Calculated properties

crystal  space group  case  method  remark  result
TaNbN2  Pm  -  r2SCAN  -  D(E) averaged from about 0.4 eV below to about 0.4 eV above E_F 0.112 states/eV per atom
BiAs3SeTe5  Cm  -  HSE06@PBE  -  theoretical bandgap 0.2 eV
wurtzite ZnO  P63mc  (10-10) surface, 8.5 Å film  MACE-MPA-0+D3(BJ) (machine-learned potential)  -  E_surf 1.2 J m⁻²
GaAl3PSbAs2  Pm  -  PBEsol  -  enthalpy of formation -0.3 eV atom⁻¹
MoPO5  P4/n  -  PBE  -  magnetization M 0.1 Bohr magnetons per atom
r-BN  R3m  sheet, 4 layers  rev-vdW-DF2  doubtful  ionization potential (IP) 6.0 eV
ZrTa  Cmmm  (010) surface, 9.5 Å film  PBEsol  -  mean nearest-neighbour (NN) spacing 2.840 Å; z_max − z_min of the slab's atomic positions 7.521 Å; shortest interatomic contact 2.699 Å
cubic Ag2O  Pn-3m  substitutional F impurity at the O site, 1/8 substitution  PBE+D3(BJ)  doubtful: it includes the strain energy of another functional's geometry  substitutional energy -0.2 eV